We ran r²SCAN molecular dynamics on the recoil ejection of HCl from the surface of amorphous HfO2 loaded with 10.0 nm⁻² HCl, starting from the bare surface (single trajectory, 0.4014 eV kick to the whole HCl along the outward normal, not covalently bound, Cl 1.31 Å below the topmost atom, 1.19 nm² surface cell at 0 K) (remark: may be off, as the trajectory didn't conserve energy well; a learned potential made the glass) and found that its magnetic moment within the HCl's atomic spheres (at 355.3 fs) is 0.00 μB and its magnetic moment within the HCl's atomic spheres (at 434.8 fs) is 0.00 μB.
When gaseous (CH2SiH2)3 (name: 1,3,5-trisilacyclohexane) is calculated with binary-encounter-Bethe (BEB) theory on G0W0 levels//ωB97X-D3(BJ) (remark: this method missed its lab check), the peak total electron-impact ionization cross section is 21.0 Å².
We ran RPBE on Ti substituting for Al at the coincidence interface of Al3Sc(111) with N-terminated WC-type TaN(0001) (0.87 nm² of interface per solute atom, surface cell ratio 1:4, relative rotation 0°, residual TaN strain -1.6% / -1.6%) (remark: the same calculation in r2SCAN missed its lab check; an idealized interface, with no sites tried inside the TaN; a lower, rearranged form isn't counted; the conductor would break within itself first; the fracture surfaces are metastable) and found that its Rice-Wang change in the work of separation per solute atom (negative if embrittling) (solute on the TaN fracture surface) is -2.00 eV.
When Ag(Si) in beta-Si3N4 (charge +1, spin 2, about Cs symmetry, nucleus: Ag with 4 N at 2.02 to 2.05 Å, part of the defect, 2.03 Å from the atom with the most spin) is calculated with DD-PBE0 on HSE06 geometries (remark: the ground state is unsure), the net spin on the atom (in its Voronoi cell) is 0.624 electrons.
We ran binary-encounter-Bethe (BEB) theory on G0W0 levels//ωB97X-D3(BJ) on gaseous BCl2(NEt2) (name: dichloro(diethylamino)borane) (remark: not checked against measurements) and found that its electron-impact ionization rate coefficient (Maxwellian electrons, kT = 2 eV) is 3.8e-16 m³/s, its electron-impact ionization rate coefficient (Maxwellian electrons, kT = 3 eV) is 3.6e-15 m³/s, its electron-impact ionization rate coefficient (Maxwellian electrons, kT = 5 eV) is 2.6e-14 m³/s and its electron-impact ionization rate coefficient (Maxwellian electrons, kT = 10 eV) is 1.5e-13 m³/s.
We ran ωB97M-V/C-PCM//B3LYP-D4 on Ta-O bond breaking by acid hydrolysis (H3O⁺, aqueous) in the TaO(OH)2-OTaO(OH)2 cluster model of Ta2O5 (4 additional explicit water molecules, 1 M etchant, hydrolysis) (remark: this method missed its lab check; the change with temperature is unreliable; the metal has fewer neighbors than in many solids, so may react far more easily than its film; the metal may hold too few waters; ωB97M-V's barriers on metals are below measured ones; forms with a further bridge, which can be much lower, were left out) and found that its log10 of the Eyring rate per bond in s⁻¹ (80 °C, 1 mol/L of etchant) is 0.0 and its log10 of the Eyring rate per bond in s⁻¹ (160 °C, 1 mol/L of etchant) is 2.3.
We ran ωB97X-D3(BJ) on the reactant complex of the gas-phase ligand exchange Ir(Me-amd)(CO)2 + AlH3 → IrH(CO)2 + AlH2(Me-amd) (singlet; Me-amd: N,N'-dimethylacetamidinate) and found that its entropy at 298 K and 1 bar relative to the separated reactants is -162.6 J/(mol K) and its total Hirshfeld charge on the first reactant's atoms is 0.36 e.
We ran LAK on r²SCAN geometries on a Zn atom (bonded to 4 O; to 5 O without the defect; 3.89 Å from the defect) at interstitial H (charge +1; as a hydroxyl; nearest metals In at 2.6 Å, In at 2.7 Å, In at 2.8 Å, In at 2.9 Å and In at 3.0 Å) in amorphous indium-zinc oxide (2:1 In:Zn) (remark: such values missed their lab check; a learned potential made the glass) and found that its quadrupole coupling C_Q of ⁶⁷Zn is -20.5 MHz.
We ran LAK on r²SCAN geometries on an In atom (bonded to 5 O; 3.42 Å from the defect) at an O vacancy with one H 2.5 Å away (charge -1; as H on metal; the missing O was bonded to 2 Ga and 1 Zn; the metals nearest to the vacant site are Ga at 1.4 Å, Zn at 1.6 Å, Ga at 2.9 Å, Ga at 3.4 Å and Zn at 3.4 Å) in amorphous indium gallium zinc oxide with an atomic ratio of In:Ga:Zn = 2:3:1 (remark: such values missed their lab check, which had only other elements; a learned potential made the glass; metals trap two of the electrons, and in HSE06 such forms are almost never as stable as charge +1) and found that its quadrupole coupling C_Q of ¹¹⁵In is -383 MHz.
When a surface Ir atom (bonded to 9 Ir, and to C of the adsorbate; 1.2 Å below the adsorbate-free surface's top heavy atom) beside intact adsorbed (1,5-cyclooctadiene)(ethylcyclopentadienyl)iridium on Ir(111)-(2×2)-O (θ = 1/4, fcc sites) (surface coverage 0.98 nm⁻²) is calculated with r²SCAN ΔSCF on r²SCAN+rVV10 geometries (remark: its lab check passed, but had no case like this), the core-level Ir 4f7/2 binding energy (from the Fermi level, calibrated to one measured line) is 60.46 eV, the core-level Ir 4f7/2 binding-energy shift (relative to the substrate's own line) is -0.35 eV, the initial-state part of the Ir 4f7/2 shift (relative to the substrate's own line) is -0.50 eV and the final-state (screening) part of the Ir 4f7/2 shift (relative to the substrate's own line) is 0.15 eV.
We ran r²SCAN on molecular O2 trapped interstitially in an amorphous In/Ga/Zn oxide, In:Ga:Zn = 1:2:1 (averaged over void-adjacent sites) (remark: a learned potential made the glass; not checked against measurements; it may sooner change its charge at most sites; a lower hop is often missed; one hop doesn't show how mobile it is; the sites that gave a value needn't be typical) and found that its lowest single-hop barrier (charge 0, O2 moves to another place) is 2.04 eV.
We ran rev-vdW-DF2 on the band of the rock of CH3 bonded to Si (the highest in wavenumber of 3 such; 2 modes per cell) at the reacting site after the step O-H* + SiMe3(NEt2) → O-SiMe2(NEt2)* + CH4 on amorphous SiO2 with 4.1 OH per nm² (1.5 nm² cell) (remark: such values missed their lab check in r2SCAN+rVV10; one small patch, and a learned potential made the glass; the product may have lower forms) and found that its harmonic wavenumber (intensity-weighted mean) is 818 cm-1.
We ran r²SCAN on Sn at the Σ7 (321) symmetric tilt boundary with a [-111] tilt axis in fcc rhodium (substitutional at Rh site, 1.23 solute atoms/nm²) and found that its shortest Sn-Rh distance is 2.55 Å, its Bader charge of the Sn solute is 0.89 e and its expansion normal to the boundary, relative to the clean one is 0.06 Å.
We ran non-spin-polarized r²SCAN+rVV10//rev-vdW-DF2 on the reaction CHOH* → CH* + OH* on η2-CuAl(001) (remark: the same calculation in rev-vdW-DF2 missed its lab check; these minima needn't be the lowest) and found that its forward barrier from the local minimum just before the transition state is 0.229 eV and its reverse barrier from the local minimum just after the transition state is 1.498 eV.
When an N atom (bonded to 2 C and Ti; one of 2 alike) of intact adsorbed Ti(NMe2)4 on O-covered Mo(110) (0.50 ML, threefold sites, 2×1) (surface coverage 0.89 nm⁻²) is calculated with RPBE ΔSCF on r²SCAN+rVV10 geometries (remark: not checked against measurements; at best metastable, as a reacted form is lower), the core-level N 1s binding-energy shift (relative to N bonded to 2 C and Ti in gaseous Ti(NMe2)4, after adding the adsorbate-free surface's work function) is -0.02 eV.
When the step along [-111] on the (211) surface of W (Im-3m) (vicinal model: unreconstructed (523), single-height steps, terrace width = 11.2 Å) is calculated with PBEsol, the lowering of the step energy by relaxation (per period) is -81 meV, the number of missing neighbours per period (within 3.28 Å, beyond the terraces') is 0.00, the step period is 2.73 Å and the step height is 1.29 Å.
When an ordered monolayer of the thiol C4H10S (R-SH → RS* + ½ H2, R = butyl) on bare Ru(10-10) (3.49 molecules per nm², 2 per cell) is calculated with optB88-vdW on rev-vdW-DF2 geometries (remark: not checked against measurements; noisy by about 0.05 eV), the work function of the uncoated surface is 5.04 eV.
When a C atom (in C2H6Al; bonded to 3 H and Al; one of 2 alike) of reacted AlMe3 (split into C2H6AlBr (with Br from the slab, with no bond to the surface) and CH3 (on Si)) on Si(100)-(2×1), with one Br on each dimer atom (coverage 0.85 per nm²) is calculated with PBEsol ΔSCF on r²SCAN+rVV10 geometries (remark: not checked against measurements; other products may be lower), the core-level C 1s binding-energy shift (relative to C bonded to 3 H and Al in gaseous AlMe3) is -0.83 eV.
We ran r²SCAN+rVV10 on a free-standing (010) film of 6 cation layers cut from antipolar orthorhombic (Pbca) ZrO2 (indexed on a 10.1 × 5.3 × 5.1 Å cell, with 5 H2O taken up on each face per 51 Å² cell) (remark: this method missed its lab check; the bare film is only metastable) and found that its energy change from the bare film (per H2O taken up, negative if favorable) is -1.437 eV.
When vanadium (V, which isn't a vacancy) on Y's site in cubic Y2O3 (Ia-3) (on the Y site with 6 O neighbours at a mean 2.28 Å, net spin 1 μB at charge +1 and 2 μB at charge 0) is calculated with HSE06 (remark: such energies were too low in their lab check), the vertical emission energy if radiative (electron capture at charge +1) is 1.85 eV and the vertical photoionization energy (electron release from charge 0) is 4.26 eV.
We ran r²SCAN on r²SCAN+rVV10 geometries on a Zr atom (in Cl3Zr; bonded to 3 Cl, and to 3 Ge of the surface) of the adsorbed product of the step ZrCl4 → ZrCl3* + Cl* on bare Ge(100), with buckled dimers (p(2×2)) (coverage 0.78 per nm²) (remark: the product may have lower forms; less sure, as electrons probably drifted into a level that the hole pulls down) and found that its Bader charge of Zr (with the core hole, counting its charge) is 1.70 e and its adsorbate's gain of Bader electrons with the core hole (which overstates the charge transfer) is 0.88.
We ran DD-PBE0 on HSE06 geometries on La(Hf) in ZrHfO4 (Pc) (polar orthorhombic phase, Hf and Zr in alternate (001) planes, charge +1, spin 1, about C1 symmetry, nucleus: Zr with 7 O at 2.03 to 2.28 Å, 8.3 Å from the atom with the most spin) (remark: a lower, rearranged state exists; the defect's images may have set the spin's place; the isotropic part lacks core polarization) and found that its axial ⁹¹Zr hyperfine coupling b (A∥ = a + 2b) is -2.83 MHz.
We ran r²SCAN+rVV10 on rescaled r²SCAN geometries on B trapped at a vacancy of Nb in NbC (Fm-3m) (B next to 3 C, including the vacancy's formation, B taken from α-rhombohedral B, removed Nb referred to the pure element) (remark: not checked against measurements; the defect's cell may have distorted, which slightly raises its energy) and found that its solution energy (without zero-point energy) is 4.66 eV.
We ran r²SCAN ΔSCF on Be on Si's site next to Mg on Si's site in 4H-SiC (P63mc) (4H polytype, charge -2, on the Si site with 4 C at 1.88 to 1.89 Å, atom: Be with 4 C at 1.77 to 2.11 Å, part of the defect) (remark: such values missed their lab check, which had only other elements; the ground state's spin is unsure; functionals differ on Be's initial-state shifts) and found that its initial-state part of the Be 1s shift (relative to Be on Si's site at charge -2) is 0.19 eV and its final-state (screening) part of the Be 1s shift (relative to Be on Si's site at charge -2) is 0.03 eV.
When interstitial-type O defect near the boundary of non-crystalline Al2O3 on non-crystalline SiO2 (0.5 Å from interface 2 on the a-Al2O3 side, q = +1: 1 O + 1 Si neighbours, q = -2: 1 Al + 1 Si neighbours) is calculated with HSE06 (remark: one site in one model; this method missed its lab check), the isotropic O-17 hyperfine coupling of the atom with the most spin (charge state +1) is -55.4 MHz.
We ran r²SCAN on amorphous gallium zinc oxide (Ga:Zn = 2:1 in atomic ratio) with interstitial fluorine (site where it relaxes to a fluoride ion in the -1 charge state, F coordinated to Zn (1.97 Å) and Ga (2.09 Å), Fermi level at the CBM, relative to ½F2) (remark: a learned potential made the glass; not checked against measurements; one site in one model; includes a lasting rearrangement of the glass) and found that its formation energy (charge -1) is -3.55 eV.
When the protonolysis reaction MoO(NH2)Cl3(g) + NH3(g) → MoO(NH2)2Cl2(g) + HCl(g) is calculated with r²SCAN-D4//ωB97X-D3(BJ) (remark: the same calculation in ωB97M-V missed its lab check on transition metals' reaction enthalpies), the reaction enthalpy at 298 K is 20.7 kJ/mol.
We ran r²SCAN+rVV10 on a bilayer of SnSSe (S-Sn-Se from the bottom) on SnSSe (Se-Sn-S from the bottom) with its upper layer shifted 1/6 of the cell's long diagonal from AcB BaC stacking (sites lettered from the bottom, anions in capitals, AcB CbA is at 1/3) (remark: not checked against measurements) and found that its energy relative to AcB CbA stacking is 45.02 meV per unit cell and its interlayer spacing between the facing atomic planes is 3.491 Å.
When iPr-dad adsorbed on Ni/Si-terminated NiSi(010) (axes b < a < c) (iPr-dad: 1,4-diisopropyl-1,4-diazabutadiene) is calculated with optB88-vdW//rev-vdW-DF2 (remark: the same calculation in rev-vdW-DF2 missed its lab check on binding energies), the harmonic free energy of adsorption at 10 Pa (200 °C) is -1.74 eV, the harmonic free energy of adsorption at 10 Pa (300 °C) is -1.42 eV and the harmonic free energy of adsorption at 10 Pa (400 °C) is -1.10 eV.
When Cr(Sn) in rutile SnO2 (P42/mnm) (spin state with total moment 2 μB for defect charge +2 and 1 μB for defect charge +1) is calculated with HSE06 (remark: the spin is unsure), the transition level above valence band (+2/+1) is 0.30 eV and the transition level below conduction band (+2/+1) is 2.57 eV.
We ran harmonic transition-state theory on r²SCAN+rVV10//rev-vdW-DF2 on the reaction MoF2* + H* → MoF* + HF* on Mo/Si-terminated tetragonal MoSi2(110) (remark: the same calculation in rev-vdW-DF2 missed its lab check on barriers; the saddle is only one stage's, and another may be higher; DFT didn't follow the whole path) and found that its log10 of the forward rate constant in s⁻¹ (200 °C, per site at unit coverages) is -4.5, its log10 of the forward rate constant in s⁻¹ (300 °C, per site at unit coverages) is -1.3, its log10 of the forward rate constant in s⁻¹ (400 °C, per site at unit coverages) is 0.9 and its log10 of the backward rate constant in s⁻¹ (300 °C, per site at unit coverages) is 11.2.
When gaseous Te(NMe2) (name: (dimethylamido)tellurium) is calculated with binary-encounter-Bethe (BEB) theory on G0W0 levels//ωB97X-D3(BJ) (remark: not checked against measurements), the electron energy at the peak of the ionization cross section is 62 eV.